cubic titanium disulfide, selenium replacing sulfur, 3.12% Se-doped by HSE (remark: doubtful: the cell isn't fully relaxed) -> calculated widest gap near the Fermi level 0.240 eV, calculated gap between filled and empty levels 0.240 eV; vs experimental value: undoped TiS2 (C6, P-3m1): optical gap 0.7 eV (298 K, Ti1+xS2, x near 0)
zinc-blende ZnSe (space group F-43m) by PBEsol+D3 -> calculated widest gap near the Fermi level 1.402 eV, calculated gap between filled and empty levels 1.402 eV; vs experimental value: band gap 2.7 eV (p-type)
Ga3 In1 Se4, neutral vacant gallium site (site 1 of 3) in a sheet, 32-atom simulation cell by HSE (remark: doubtful: the moment doesn't fit the electron count, so bands are partly filled on this k-mesh) -> calculated widest gap near the Fermi level 1.773 eV, calculated gap between filled and empty levels 0.000 eV, net spin moment of the cell 0.500 μB, largest spin moment on one atom 0.021 μB
Sr3Ga3Si2SbO14 (space group P321), Cd substituting for Ga, 11.1% Cd by HSE -> calculated widest gap near the Fermi level 3.901 eV, calculated gap between filled and empty levels 1.109 eV, net spin moment of the cell 1 μB, largest spin moment on one atom 0.253 μB
magnesium orthosilicate (Mg2SiO4) (space group P-3m1), platinum replacing magnesium (site 2 of 2), 1/12 substitution by LDA (remark: doubtful) -> calculated widest gap near the Fermi level 1.413 eV; vs experimental value: undoped Mg2SiO4 (forsterite, Pnma): band gap 8.8 eV
Ge3 S2 Sn3 Te4 (space group Cm), antimony replacing tellurium (next to 5 Ge and 1 Sn), 12.5% Sb-doped by HSE -> calculated widest gap near the Fermi level 0.424 eV, calculated gap between filled and empty levels 0.000 eV
C1 Si3 (space group R3) by r²SCAN -> calculated widest gap near the Fermi level 0.815 eV, calculated gap between filled and empty levels 0.815 eV
Mg2Zn3Se2Te3 (space group Cm) by PBEsol+D3 -> calculated widest gap near the Fermi level 0.865 eV, calculated gap between filled and empty levels 0.865 eV